MgHfB4 (space group Pmmm), neutral B vacancy (site 1 of 2), 24-atom cell
functional: TPSS
density of states within about 0.4 eV of the Fermi energy: 0.233 states/eV per atom

Mg4AlSb (space group R-3m), neutral Mg vacancy (10-fold site), 24-atom cell
functional: PBEsol
remark: doubtful
density of states within about 0.4 eV of the Fermi energy: 0.275 states/eV per atom

alpha-SnO (space group P4/nmm)
functional: MACE-MPA-0 (machine-learned potential)
remark: doubtful: it includes the strain energy of another functional's geometry
enthalpy of formation: -1.39 eV atom⁻¹
experimental value: formation enthalpy -285.8 kJ/mol (298 K)

Ti4Al2CN (space group P-3m1), (10-10) surface, 5.2 Å film
functional: PBEsol
average nearest-neighbor distance ⟨d$_{NN}$⟩: 2.198 Å
film thickness t from the outermost nuclear positions: 5.804 Å
minimum nearest-neighbour distance: 1.997 Å